Simulation summary

Formula & Case & Functional & Remark & Vertical level above valence band of amorphous InGaZnO4 (charge 0 to -1) [eV] & Relaxation energy after the vertical transition (charge 0 to -1) [eV] & Mass-weighted displacement ΔQ between the charge states (0/-1) [amu^½ Å] \\
\hline
interstitial hydrogen near the interface between amorphous SiO2 and the underlying amorphous InGaZnO4 & 4.0 Å into the amorphous InGaZnO4 from interface 2, bonded to 1 O at charge +1, bonded to 1 Ga at charge -1 & HSE06 & one site in one model; a metastable level; this method missed its lab check; includes rebonding & 3.61 & 2.03 & 9.1 \\